DFT results

Calculations on the Sc-W-Ru compound Sc5WRu6 (space group Cmmm) with r2SCAN meta-GGA yield a minimum tungsten–ruthenium bond distance d_min of 2.65 Å and a minimum scandium–ruthenium bond distance d_min of 2.70 Å.

Calculations on Y8Si3Te3Se (space group R-3m) with r2SCAN+rVV10 yield an E_form of -1.3 eV per atom.

Calculations on cesium rubidium rhodium fluoride (CsRbRhF6) (space group P3m1) with r2SCAN meta-GGA yield an energy above hull (E_hull) of 7 meV per atom, an energy of cohesion of 3.81 eV per atom and a mass density of 4.60 g/cm^3.

With r2SCAN meta-GGA, we obtain for the Hf-Ni-Cu-Zn compound Hf3NiCu2Zn3 (space group P-62m) a DOS at E_F with SOC of 0.73 per eV per atom and a cohesive energy per atom with spin-orbit coupling (SOC) of 4.16 eV per atom.